Computed values

[HSE06] MnB2O4 (C2/c): maximum absolute site-projected moment within Mn spheres = 4.25 Bohr magnetons
[HSE06] CsK2MoS4 (#42): maximum absolute site-projected moment within Mo spheres = 0.56 Bohr magnetons
[HSE06] AcCr3(BO3)4 (R32): maximum absolute site-projected moment within Cr spheres = 2.44 Bohr magnetons
[HSE06] Na2AgF4 (P21/c): maximum absolute site-projected moment within Ag spheres = 0.60 Bohr magnetons
[HSE06] Na3VBr6 (C2): maximum absolute site-projected moment within V spheres = 1.86 Bohr magnetons
[HSE06] Ba3Mn2ScO9 (#164): maximum absolute site-projected moment within Mn spheres = 2.56 Bohr magnetons, maximum absolute site-projected moment within O spheres = 0.26 Bohr magnetons
[HSE06] LiAc2MnO6 (#225): maximum absolute site-projected moment within Mn spheres = 2.66 Bohr magnetons, maximum absolute site-projected moment within O spheres = 0.18 Bohr magnetons
[HSE06] Sb5(PO4)6 (#1): maximum absolute site-projected moment within Sb spheres = 0.17 Bohr magnetons, maximum absolute site-projected moment within O spheres = 0.10 Bohr magnetons
[HSE06] TlV(SO4)2 (#147): maximum absolute site-projected moment within V spheres = 1.58 Bohr magnetons
[HSE06] Cr(SO4)2Br (#12): maximum absolute site-projected moment within Cr spheres = 2.40 Bohr magnetons, maximum absolute site-projected moment within Br spheres = 1.29 Bohr magnetons, maximum absolute site-projected moment within O spheres = 0.14 Bohr magnetons
[HSE06] La8MgN5 (C2/m): maximum absolute site-projected moment within Mg spheres = 0.11 Bohr magnetons
[HSE06] La2CuPtO6 (#12): maximum absolute site-projected moment within Cu spheres = 0.74 Bohr magnetons